Computed values

Crystal	Case	Functional	Remark	Most stable charge state for E_F at the valence band maximum of orthorhombic Hf0.5Zr0.5O2 [e]	Stable charge q for E_F at the CBM of orthorhombic Hf0.5Zr0.5O2 [e]
interstitial hydrogen close to the interface of o-Hf0.5Zr0.5O2(100) with amorphous SiO2	0.9 Å from interface 1 in a-SiO2, bonded to 1 O for q = +1 and to 1 Si for q = -1	r²SCAN	one site in one model; shallow levels aren't counted	1	-1